Computed values

When Na2GeO3 in Cmc21 (ion: H, by: interstitial, directions: 1) is calculated with a search for hops corrected in HSE06 (with a learned potential, which alone relaxed some or all structures), the migration barrier for interstitial H along the easiest path, by HSE06 is 0.31 eV.

We ran HSE06 (on a learned potential's structures, which DFT didn't relax again where its forces were small, with any size correction from that potential's own relaxations, and in HSE06's lattice) on Ba3NdInO6 in R-3c, #167 (ion: H, by: interstitial, directions: 1) and found that its migration barrier for interstitial H along the easiest path, by HSE06 is 0.36 eV.

We ran HSE06 (on a learned potential's structures, which DFT didn't relax again where its forces were small, with any size correction from that potential's own relaxations, and in HSE06's lattice) on Mg3ZnO4 in Pm-3m (ion: H, by: interstitial, directions: 1) and found that its migration barrier for interstitial H along the easiest path, by HSE06 is 0.35 eV.

We ran a search for hops corrected in HSE06 (with a learned potential, which alone relaxed some or all structures) on BaCeO3 in Pnma (ion: H, by: interstitial, directions: 1) (remark: here with no correction for the supercell's size) and found that its migration barrier for interstitial H along the easiest path, by HSE06 is 0.29 eV.